Simulation summary

RuCd2 (P4/mmm), on the lattice of RuIn2 / r2SCAN meta-GGA (remark: doubtful: the cells may be in different spin or electronic states, so their differences needn't come from the stated change) / average DOS within approximately ±0.2 eV of the Fermi level 0.815 states/eV per atom / Fermi velocity averaged over the Fermi surface 4.121 10⁵ m/s
tetragonal Al4Ga (I4/m, #87) / HSE06 hybrid DFT / average DOS within approximately ±0.2 eV of the Fermi level 0.326 states/eV per atom
YCoNiB2 (I-4m2) / r2SCAN+rVV10 / average DOS within approximately ±0.2 eV of the Fermi level 0.424 states/eV per atom / orientationally averaged unscreened plasma frequency 4.551 eV / Drude ħω_p (ab-plane component) 4.221 eV / c-axis Drude plasma frequency 5.148 eV / ⟨ρλ⟩ (orientational average) 12.21 10⁻¹⁶ Ω m² / basal-plane ρλ 13.18 10⁻¹⁶ Ω m²
Ta4Nb2C3 (P3m1) / r2SCAN+SOC / average DOS within approximately ±0.2 eV of the Fermi level 0.211 states/eV per atom
cubic BaMoO3, -3% uniaxial strain along [111], other dimensions held / LAK / average DOS within approximately ±0.2 eV of the Fermi level 0.399 states/eV per atom / ΔE vs. the undeformed cell 12.50 meV/atom / axial stress under uniaxial loading (tensile positive) -9.706 GPa
tetragonal Mo3HfCN3 (P4mm, #99), on the lattice of Ti3HfCN3 / HISS / average DOS within approximately ±0.2 eV of the Fermi level 0.442 states/eV per atom
monoclinic HfPbSi2CGe3 (Cm, #8) / DFT-LDA / average DOS within approximately ±0.2 eV of the Fermi level 0.186 states/eV per atom
monoclinic CoInSi (P2_1/m, #11), +1% biaxial strain in the (010) plane / DFT-LDA / average DOS within approximately ±0.2 eV of the Fermi level 0.542 states/eV per atom
orthorhombic ZrMo2Si6 (C222, #21) / MS1 (remark: doubtful: the average over energy may be far from the value at the Fermi level itself, and can even change the other way) / average DOS within approximately ±0.2 eV of the Fermi level 0.246 states/eV per atom
tetragonal LaCo2B2 (I4/mmm, #139) / DFT (PBEsol) / average DOS within approximately ±0.2 eV of the Fermi level 0.435 states/eV per atom / orientationally averaged unscreened plasma frequency 3.916 eV / Drude ħω_p (ab-plane component) 3.575 eV / c-axis Drude plasma frequency 4.522 eV / ⟨ρλ⟩ (orientational average) 13.78 10⁻¹⁶ Ω m² / basal-plane ρλ 16.02 10⁻¹⁶ Ω m²
NiAs-type NbS (P63/mmc), -3% biaxial strain in the (10-10) plane / HSE06 hybrid DFT / average DOS within approximately ±0.2 eV of the Fermi level 0.514 states/eV per atom / Fermi velocity averaged over the Fermi surface 6.737 10⁵ m/s / ΔE vs. the undeformed cell 31.61 meV/atom / average of the two in-plane principal stresses (tension taken as positive) -10.88 GPa
rhombohedral PdSnS2 (R-3m, #166) / SG4 / average DOS within approximately ±0.2 eV of the Fermi level 0.557 states/eV per atom / Fermi velocity averaged over the Fermi surface 6.391 10⁵ m/s